| compound | system | method | remark | result |
|---|---|---|---|---|
| amorphous phase of In-Ga-Zn-O with 1:3:6 cation stoichiometry | O atom (bonded to 1 In, 1 Ga and 1 Zn; 3.88 Å from the defect) at interstitial H (charge +1; as a hydroxyl; nearest metals Zn at 2.5 Å, Ga at 2.7 Å, In at 2.8 Å, Zn at 3.0 Å and Zn at 3.1 Å) | LAK on r2SCAN geometries | such values missed their lab check; a learned potential made the glass | quadrupole coupling C_Q of ¹⁷O 5.06 MHz |
| amorphous phase of In-Ga-Zn-O with 1:2:1 cation stoichiometry | O atom (bonded to 1 In and 2 Ga; 3.21 Å from the defect) at interstitial H (charge +1; as a hydroxyl; nearest metals Ga at 2.3 Å, Ga at 2.6 Å, In at 2.7 Å, Ga at 2.8 Å and In at 3.0 Å) | r2SCAN | such values missed their lab check; a learned potential made the glass | quadrupole coupling C_Q of ¹⁷O 4.14 MHz; field-gradient asymmetry η 0.56 |
| amorphous Ga-Zn oxide (Ga:Zn = 5:1) | O atom (bonded to 3 Ga; 3.88 Å from the defect) at an O vacancy holding one H (charge +1; as H on metal; the missing O was bonded to 3 Ga; nearest metals Ga at 1.7 Å, Ga at 2.7 Å, Ga at 2.8 Å, Ga at 3.1 Å and Ga at 3.4 Å) | r2SCAN | such values missed their lab check; a learned potential made the glass | quadrupole coupling C_Q of ¹⁷O 2.59 MHz; field-gradient asymmetry η 0.57 |
| amorphous phase of In-Ga-Zn-O with 4:1:1 cation stoichiometry | O atom (bonded to 4 In; 3.30 Å from the defect) at an O vacancy holding one H (charge -1; as H on metal; the missing O was bonded to 4 In; nearest metals In at 1.9 Å, In at 1.9 Å, In at 2.2 Å, In at 2.7 Å and In at 3.9 Å) | r2SCAN | such values missed their lab check; a learned potential made the glass; it may ionize in a larger cell; metals trap two of the electrons, and in HSE06 such forms are almost never as stable as charge +1 | quadrupole coupling C_Q of ¹⁷O 2.14 MHz; field-gradient asymmetry η 0.40 |
| amorphous InGaZnO4 (cooled at 270 K/ps) | O atom (bonded to 2 In, 1 Ga and 1 Zn; to 1 In, 1 Ga and 2 Zn without the defect; 2.00 Å from the defect) at an O vacancy with one H 4.0 Å away (charge +1; as H on metal; the missing O was bonded to 1 In and 2 Zn; the metals nearest to the vacant site are Zn at 1.8 Å, In at 2.2 Å, Zn at 2.3 Å, In at 2.8 Å and Ga at 3.1 Å) | LAK on r2SCAN geometries | such values missed their lab check; a learned potential made the glass; includes a lasting rearrangement of the glass | quadrupole coupling C_Q of ¹⁷O -2.40 MHz |
| a-In-Zn-O (cation ratio In:Zn = 1:3) | O atom (bonded to 4 Zn at 1.88 to 2.00 Å), defect-free, quenched sample 6 | r2SCAN with semicore states | such values missed their lab check; a learned potential made the glass | quadrupole coupling C_Q of ¹⁷O 1.63 MHz |
| amorphous phase of In-Ga-Zn-O with 10:1:1 cation stoichiometry | O atom (bonded to 2 In and 1 Ga; 3.23 Å from the defect) at an O vacancy holding two H (charge 0; as two H on metals; the missing O was bonded to 2 Ga and 1 Zn; nearest metals Ga at 1.6 Å, Ga at 2.1 Å, Zn at 2.1 Å, Ga at 3.2 Å and In at 3.5 Å) | HSE06 on r2SCAN geometries | such values missed their lab check; a learned potential made the glass; includes a lasting rearrangement of the glass | quadrupole coupling C_Q of ¹⁷O 5.26 MHz |
| amorphous phase of In-Ga-Zn-O with 4:2:3 cation stoichiometry | O atom (bonded to 2 In, 1 Ga and 1 Zn; 3.25 Å from the defect) at an O vacancy with one H 3.7 Å away (charge -1; as H on metal; the missing O was bonded to 1 In, 1 Ga and 2 Zn; the metals nearest to the vacant site are Zn at 1.6 Å, In at 2.0 Å, In at 2.2 Å, Zn at 2.3 Å and Ga at 3.0 Å) | r2SCAN | such values missed their lab check; a learned potential made the glass; it may ionize in a larger cell; metals trap two of the electrons, and in HSE06 such forms are almost never as stable as charge +1 | quadrupole coupling C_Q of ¹⁷O -2.81 MHz; field-gradient asymmetry η 0.66 |
| a-Ga-Zn-O (cation ratio Ga:Zn = 1:1) | O atom (bonded to 2 Ga and 2 Zn; 3.91 Å from the defect) at interstitial H (charge +1; as a hydroxyl; nearest metals Zn at 2.4 Å, Zn at 2.4 Å, Zn at 2.6 Å, Ga at 2.7 Å and Zn at 2.7 Å) | r2SCAN | such values missed their lab check; a learned potential made the glass; includes a lasting rearrangement of the glass | quadrupole coupling C_Q of ¹⁷O -3.06 MHz; field-gradient asymmetry η 0.23 |
| a-In-Ga-O (cation ratio In:Ga = 1:2) | O atom (bonded to 3 Ga; 3.01 Å from the defect) at an O vacancy holding two H (charge +2; as one H on metal and a hydroxyl; the missing O was bonded to 1 In and 2 Ga; nearest metals Ga at 1.9 Å, In at 2.2 Å, Ga at 2.5 Å, Ga at 2.8 Å and Ga at 3.6 Å) | r2SCAN | such values missed their lab check; a learned potential made the glass | quadrupole coupling C_Q of ¹⁷O 5.87 MHz; field-gradient asymmetry η 0.19 |
| a-In-Ga-O (cation ratio In:Ga = 1:1) | O atom (bonded to 1 In and 2 Ga; 2.72 Å from the defect) at an O vacancy holding two H (charge 0; as two H on metals; the missing O was bonded to 2 In and 1 Ga; nearest metals Ga at 1.7 Å, In at 2.2 Å, In at 2.2 Å, In at 3.6 Å and Ga at 3.7 Å) | LAK on r2SCAN geometries | such values missed their lab check; a learned potential made the glass | quadrupole coupling C_Q of ¹⁷O 4.34 MHz |
| amorphous Ga-Zn oxide (Ga:Zn = 2:1) | O atom (bonded to 1 Ga and 3 Zn; 3.90 Å from the defect) at interstitial H (charge -1; as a hydroxyl; nearest metals Ga at 2.2 Å, Ga at 2.2 Å, Zn at 2.4 Å, Ga at 2.9 Å and Ga at 3.1 Å) | LAK on r2SCAN geometries | such values missed their lab check; a learned potential made the glass; metals trap two of the electrons | quadrupole coupling C_Q of ¹⁷O -1.52 MHz |
| a-In-Zn-O (cation ratio In:Zn = 1:2) | O atom (bonded to 1 In and 3 Zn; 3.91 Å from the defect) at interstitial H (charge +1; as a hydroxyl; nearest metals Zn at 2.3 Å, Zn at 2.5 Å, Zn at 2.5 Å, In at 2.6 Å and Zn at 2.7 Å) | HSE06 on r2SCAN geometries | such values missed their lab check; a learned potential made the glass | quadrupole coupling C_Q of ¹⁷O 1.70 MHz |
| amorphous In2O3 (a-In2O3) | O atom (bonded to 5 In at 2.16 to 2.53 Å), defect-free, quenched sample 5 | r2SCAN with semicore states | such values missed their lab check; a learned potential made the glass | quadrupole coupling C_Q of ¹⁷O -1.53 MHz |
| amorphous phase of In-Ga-Zn-O with 5:1:6 cation stoichiometry | O atom (bonded to 1 In and 3 Zn; 3.02 Å from the defect) at two interstitial H from a split H2 (charge 0; as one H on metal and a hydroxyl; the metals nearest to either H are Zn at 1.7 Å, Zn at 1.8 Å, In at 2.7 Å, Zn at 2.7 Å and Zn at 2.7 Å) | HSE06 on r2SCAN geometries | such values missed their lab check; a learned potential made the glass | quadrupole coupling C_Q of ¹⁷O 1.45 MHz |
| a-Ga-Zn-O (cation ratio Ga:Zn = 1:2) | O atom (bonded to 1 Ga and 3 Zn at 1.87 to 2.11 Å), defect-free, quenched sample 6 | LAK on r2SCAN geometries | such values missed their lab check; a learned potential made the glass | quadrupole coupling C_Q of ¹⁷O 2.66 MHz |